Simulation summary

TbNiIn (P-62m) / r²SCAN / single-axis rms displacement u_rms (Tb, 298 K): 0.091 Å / single-axis rms displacement u_rms (Ni, 298 K): 0.099 Å / single-axis rms displacement u_rms (In, 298 K): 0.090 Å
beta-Cu3Ti / r²SCAN / single-axis rms displacement u_rms (Ti, 298 K): 0.075 Å / single-axis rms displacement u_rms (Cu, 298 K): 0.080 Å
NaAlGe (P4/nmm) / r²SCAN / single-axis rms displacement u_rms (Na, 298 K): 0.142 Å / single-axis rms displacement u_rms (Al, 298 K): 0.098 Å / single-axis rms displacement u_rms (Ge, 298 K): 0.098 Å
BiFeNi2O6 (R3, rhombohedral) / r2SCAN+U / single-axis rms displacement u_rms (Bi, 298 K): 0.057 Å / single-axis rms displacement u_rms (Ni, 298 K): 0.065 Å / single-axis rms displacement u_rms (Fe, 298 K): 0.066 Å / single-axis rms displacement u_rms (O, 298 K): 0.073 Å
YCuO3 (Pbcm) / r²SCAN / single-axis rms displacement u_rms (Y, 298 K): 0.065 Å / single-axis rms displacement u_rms (Cu, 298 K): 0.064 Å / single-axis rms displacement u_rms (O, 298 K): 0.077 Å
Hg3AsS4Cl (P63mc) / r2SCAN+rVV10 / single-axis rms displacement u_rms (Hg, 298 K): 0.164 Å / single-axis rms displacement u_rms (As, 298 K): 0.120 Å / single-axis rms displacement u_rms (S, 298 K): 0.127 Å / single-axis rms displacement u_rms (Cl, 298 K): 0.150 Å
Ca4GeP4 (P42/nmc, tetragonal) / r²SCAN / single-axis rms displacement u_rms (Ca, 298 K): 0.102 Å / single-axis rms displacement u_rms (Ge, 298 K): 0.085 Å / single-axis rms displacement u_rms (P, 298 K): 0.095 Å
EuCoOS (P63mc) / r²SCAN / single-axis rms displacement u_rms (Eu, 298 K): 0.088 Å / single-axis rms displacement u_rms (Co, 298 K): 0.090 Å / single-axis rms displacement u_rms (O, 298 K): 0.091 Å / single-axis rms displacement u_rms (S, 298 K): 0.087 Å
MgCu2-type Al2Sr (Fd-3m, cubic) / r²SCAN / single-axis rms displacement u_rms (Sr, 298 K): 0.089 Å / single-axis rms displacement u_rms (Al, 298 K): 0.099 Å
YRhB4 (Pbam) / r²SCAN / single-axis rms displacement u_rms (Y, 298 K): 0.055 Å / single-axis rms displacement u_rms (Rh, 298 K): 0.053 Å / single-axis rms displacement u_rms (B, 298 K): 0.064 Å
ErGa4Ti2 (I4/mmm, tetragonal) / r²SCAN / single-axis rms displacement u_rms (Er, 298 K): 0.085 Å / single-axis rms displacement u_rms (Ti, 298 K): 0.073 Å / single-axis rms displacement u_rms (Ga, 298 K): 0.091 Å
wurtzite TeZn (P63mc, hexagonal) / r2SCAN+rVV10 / single-axis rms displacement u_rms (Zn, 298 K): 0.122 Å / single-axis rms displacement u_rms (Te, 298 K): 0.104 Å
TiFeCoAl (F-43m) / r²SCAN / single-axis rms displacement u_rms (Ti, 298 K): 0.054 Å / single-axis rms displacement u_rms (Fe, 298 K): 0.054 Å / single-axis rms displacement u_rms (Co, 298 K): 0.055 Å / single-axis rms displacement u_rms (Al, 298 K): 0.060 Å
LaO9Sb3 (Cmcm, orthorhombic) / r²SCAN / single-axis rms displacement u_rms (La, 298 K): 0.084 Å / single-axis rms displacement u_rms (Sb, 298 K): 0.055 Å / single-axis rms displacement u_rms (O, 298 K): 0.082 Å
LuNaP2S6 (P-1, triclinic) / r²SCAN / single-axis rms displacement u_rms (Na, 298 K): 0.200 Å / single-axis rms displacement u_rms (Lu, 298 K): 0.125 Å / single-axis rms displacement u_rms (P, 298 K): 0.106 Å / single-axis rms displacement u_rms (S, 298 K): 0.128 Å
As2H2KO8Sc (C2/c, monoclinic) / r²SCAN / single-axis rms displacement u_rms (K, 298 K): 0.173 Å / single-axis rms displacement u_rms (Sc, 298 K): 0.085 Å / single-axis rms displacement u_rms (H, 298 K): 0.177 Å / single-axis rms displacement u_rms (As, 298 K): 0.092 Å / single-axis rms displacement u_rms (O, 298 K): 0.129 Å